DFT results

At the DFT (r2SCAN) level, interstitial O in a stack with an a-Al2O3 dielectric and Mo(110) top and bottom electrodes (electrode side of interface 1, 3.3 Å from the interface, 8.9×10¹³ /cm²) (remark: one site in one model) shows a length of the O atom's shortest bond, to Mo of 1.97 Å and a Bader charge of the O atom of -1.29 e.